Simulation summary

high-BaSi2O5, H(i) | DD-RSH-CAM | (1+/1−) CTL above the VBM: 6.40 eV | (1+/1−) CTL below the CBM: 2.73 eV
BaSr2AlO4F (I4/mcm), Va(O) | r2SCAN with HSE06 band edges | number of unpaired spins in charge state +2: 0.00 | number of unpaired spins in charge state +1: 1 | number of unpaired spins in charge state 0: 0.00 | number of unpaired spins in charge state -1: 1
La2Zr2O7 (Cmc2_1), (100) facet, top layer La2Zr2O7, then La2Zr2O7 | DFT-r2SCAN | surface energy: 1.14 J/m²
Ir3Si2 (P-3m1), (01-11) facet, top layer Si, then 3 Ir | DFT-r2SCAN | azimuthally averaged tensile surface stress: 1.0 N/m
Ba2OTe (P4/nmm), self-trapped electron | r2SCAN+rVV10 (remark: no self-trapped carrier was found) | energy gain upon self-trapping: 0.00 eV
Sr3Bi2O (Cmcm), (021) facet, top layer O, then Sr | r2SCAN+rVV10 | E_vac − EF: 3.50 eV
LaAlO3 (Cmcm), Al on La's site, site 8e at 0.33 0 0, in the growth that favours it most | r2SCAN with HSE06 band edges | formation energy at the VBM for charge state +3: 1.93 eV | formation energy at the VBM for charge state +2: 2.38 eV | formation energy at the VBM for charge state +1: 1.65 eV | formation energy at the VBM for charge state 0: 2.94 eV | formation energy at the VBM for charge state -1: 8.03 eV | formation energy at the VBM for charge state -2: 14.01 eV
LaTaO4 (C2/c), (11-1) facet, top layer O, then La, from the bulk band edges | DFT-r2SCAN | ionization potential (IP): 5.49 eV
SmMg2H7 (P41212), (001) surface, ending in half a plane of H over Mg, H, SmH3, H, Mg, 2 H, Mg, H, SmH3, H, Mg, 2 H, Mg, H, SmH3, H, Mg and 2 H | DFT-r2SCAN | outward displacement of the outermost H atoms relative to the slab centre: 0.32 Å
PtB (I4/mmm), (101) facet, top layer Pt, then B | DFT-r2SCAN | surface energy: 1.86 J/m²
FeSeS (Pmn2_1), (010) facet, top layer Se, then Fe | DFT-r2SCAN | surface energy: 1.12 J/m²
Bi2Si2O7 (C2/m), (110) facet, top layer O, then O and Bi, from the bulk band edges | DFT-HSE06 | ionization potential (IP): 7.02 eV